Simulation summary

Task: estimate the r2SCAN result for orthorhombic LiSc2O3 in #65.
Answer: volume 10.2 Å³/atom

Q: What does Slack's formula on r²SCAN+rVV10's elastic constants give for tetragonal AgIn2AsS2 in #119?
A: The lattice thermal conductivity at 300 K by Slack's formula is 1.1 W/(m K).

Q: What does HSE06+D3 give for monoclinic sodium antimony disulfide in #12?
A: The net magnetic moment is 0.00 μB/atom.

Q: What does strained cells' stresses (r²SCAN+rVV10) give for Bi2MgTe4 in R-3m?
A: The longitudinal modulus, as AMSET was given it is 57 GPa.

Task: estimate the r²SCAN, at 300 K with vibrations result for cubic MnPt7 in #225.
Answer: volume at 300 K with vibrations by r2SCAN 15.31 Å³ per atom

Q: What does r2SCAN give for ScZrCoSi2 in C2/m?
A: The ratio of the second-greatest to the greatest of the three principal plasma energies is 0.84, the share of sunlight that a flat surface absorbs is 49 %, the transmittance of daylight through a film 10 nm thick is 26 %, the plasmonic quality −ε1/ε2 at 633 nm is 0.00, the reflectance at 633 nm is 48 % and the contrast of the reflectance between polarisations at 633 nm is 3 points.

Task: estimate the HSE06 result for KPt2Se3 in R-3m.
Answer: lattice thermal conductivity along a at 300 K by the Boltzmann equation in HSE06 3.69 W/(m K), lattice thermal conductivity along b at 300 K by the Boltzmann equation in HSE06 3.69 W/(m K), lattice thermal conductivity along c at 300 K by the Boltzmann equation in HSE06 0.45 W/(m K), free path beyond which half of the heat is carried at 300 K by the Boltzmann equation in HSE06 38.4 nm, mean lattice thermal conductivity with one isotope of each element at 300 K by the Boltzmann equation in HSE06 2.68 W/(m K) and share of the heat-carrying phonons' scattering that is by four-phonon collisions at 300 K by the Boltzmann equation in HSE06 10.6 %

Q: What does r2SCAN give for GaAl3P4 in P-43m?
A: The electronic permittivity by r2SCAN is 7.83.

Task: estimate the r²SCAN+rVV10 result for the (112) surface of Tl2Cu2SnTe4 in Ibam.
Answer: work function 4.74 eV

Q: What does r2SCAN give for the (110) surface of cubic FeNi7 in #225?
A: The work function is 4.51 eV.

Task: estimate the Boltzmann equation in r²SCAN, with O's mass set to 40 result for LaGdO2 in R-3m (temperature: 300, grain: 50, mass of: O, mass: 40.0) (remark: without scattering by electrons or spins; metallic, and in good metals electrons carry most of the heat; the lattice part leaves out scattering by electrons, so may be too high).
Answer: mean lattice thermal conductivity at 300 K by the Boltzmann equation in r2SCAN, with one element's mass changed 12.20 W/(m K), lattice thermal conductivity in its best direction at 300 K by the Boltzmann equation in r2SCAN, with one element's mass changed 13.55 W/(m K), lattice thermal conductivity in its worst direction at 300 K by the Boltzmann equation in r2SCAN, with one element's mass changed 9.50 W/(m K), ratio of the best direction's lattice thermal conductivity to the worst's at 300 K by the Boltzmann equation in r2SCAN, with one element's mass changed 1.43, mean lattice thermal conductivity with one isotope of each element at 300 K by the Boltzmann equation in r2SCAN, with one element's mass changed 12.32 W/(m K) and lattice thermal conductivity along a at 300 K by the Boltzmann equation in r2SCAN, with one element's mass changed 13.55 W/(m K)

Task: estimate the isotropic Eliashberg theory in r²SCAN result for orthorhombic Sc3SiS2 in #71.
Answer: superconducting temperature by isotropic Eliashberg theory 0.0 K

Q: What does r2SCAN give for monoclinic Sr2CaTeO6 in #14?
A: The shear modulus is 65 GPa and the Young's modulus is 165 GPa.

Task: estimate the r2SCAN result for the (310) surface of antiperovskite Mg3SbN.
Answer: surface energy 1.09 J/m2

Q: What does r2SCAN give for Mg3MoO6 in R-3?
A: The net magnetic moment is 0.00 μB/atom.

Task: estimate the HSE06 result for scheelite-type samarium arsenate.
Answer: density 6.53 g/cm³ and energy above competing phases 16 meV/atom